Simulation summary

the reaction NH3* → NH2* + H* on Ru(0001) precovered with 1.9 (Cp) per nm² (1.59 nm² cell) was studied in harmonic transition-state theory on RPBE//rev-vdW-DF2, where its log10 of the rate constant of the forward reaction in s⁻¹ at 200 °C equals 3.2, its log10 of the rate constant of the forward reaction in s⁻¹ at 300 °C equals 4.9, its log10 of the rate constant of the forward reaction in s⁻¹ at 400 °C equals 6.2 and its log10 of the site-normalized backward rate constant in s⁻¹ at unit coverages, 300 °C equals 2.6.
Within harmonic transition-state theory on rev-vdW-DF2, the decomposition of surface-bound MoHF$_4$ to surface-bound MoF$_4$ and hydrogen adatom on Mo(110) (remark: this method missed its lab check on barriers) is found to have a log10 of the rate constant of the forward reaction in s⁻¹ at 200 °C of 12.2, a log10 of the rate constant of the forward reaction in s⁻¹ at 300 °C of 12.2, a log10 of the rate constant of the forward reaction in s⁻¹ at 400 °C of 12.3 and a log10 of the site-normalized backward rate constant in s⁻¹ at unit coverages, 300 °C of 7.6.